Simulation summary

* InI [Cmcm, no. 63]: r2SCAN meta-GGA bandgap (r2SCAN, SOC not included) 1.27 eV